At the r2SCAN level, the CaAg/AlGaN2 (000-1) contact shows an interfacial energy per unit area (γ_int) of 1.25 J m⁻². At the r2SCAN+rVV10 level, a Zr5Ge3 (10-10)/Cs2PtC2 (10-10) junction (remark: this method failed a lab check: work of separation) shows an interfacial work of separation of 0.37 J m⁻².